Calculated properties

With r2SCAN+D3(BJ), we obtain for In2CaO4 [I4/mmm] (remark: doubtful: the cell is unstable against strain in DFT) an elastic constant C44 of 12.02 GPa and a Poisson's ratio (Hill average) of 0.369. Calculations on PdNiSr2 [P63/mmc] with MACE-MPA-0 (machine-learned potential) yield an elastic constant C44 of 8.17 GPa and a Poisson's ratio (Hill average) of 0.301.